DFT results

| crystal | system | theory | remark | result |
|---|---|---|---|---|
| amorphous Ta2O5 film with TiN(001) top and bottom electrodes and 5.2 × 10¹⁴ cm⁻² of extra oxygen | Ta atom (bonded to 5 O at 1.83 to 2.18 Å; 3.3 Å into the amorphous Ta2O5 from the electrode's outer plane) in a stack | r2SCAN ΔSCF | atoms' shifts narrowly missed their lab check; one small model of the interface; a final state screened by an electron from the metal, up to 1 eV under the poorly screened one; the shift's zero is unsure by a few tenths of an eV | ΔBE(Ta 4f) vs. the mean in amorphous Ta2O5 at 3–5.5 Å from the metal -0.18 eV |
| monoclinic HfO2(001) between TaN(001) electrodes | Ta atom (bonded to 2 O at 2.07 to 2.11 Å, 4 N at 2.12 to 2.52 Å and 1 Ta at 2.78 Å; bonded to the added O; in the electrode's outer plane) at O on N's site (in the electrode's outer plane) in a stack | LAK ΔSCF on r2SCAN geometries | atoms' shifts narrowly missed their lab check; one small model of the interface; the stack has a lower, rebuilt form | Ta 4f binding energy shift with respect to the same atom without the defect 0.09 eV |